Computed values

1. Sc2Mn2CSi2 (I4/mmm), neutral Sc interstitial, 35-atom cell, from the pure elements: r²SCAN (remark: doubtful) ΔE$_f$ 3.8 eV
2. monoclinic Al8 Mo3 (C2/m), Ga substituting for Al (site 4 of 4), 1 in 24: r²SCAN lattice parameter along the a axis 9.179 Å, unit-cell parameter b 3.632 Å, c 10.03 Å, doped-site bond distance d$_{avg}$, averaged over the 12 nearest neighbours 2.759 Å, relative change in volume per atom 0.076 %